When the gas-phase reaction TiCp(NMe2)3 + H2 → TiH(NMe2)3 + CpH is calculated with ωB97M-V//PBE0-D3(BJ) (remark: not checked against measurements), the enthalpy of activation at 298 K (one step, relative to separated reactants) is 201.5 kJ mol⁻¹, the one-step Gibbs free energy barrier at 298 K and 1 bar relative to the separated reactants is 234 kJ mol⁻¹, the one-step Gibbs free energy barrier at 500 K and 1 bar relative to the separated reactants is 257 kJ mol⁻¹ and the one-step Gibbs free energy barrier at 700 K and 1 bar relative to the separated reactants is 282 kJ mol⁻¹.
When the intrinsic stacking fault on (111) in ZnTe (F-43m) (with 10×10²⁰ free holes per cm³) is calculated with LDA on r2SCAN geometries (remark: not checked against measurements), the fault energy per unit area is 24.6 mJ/m².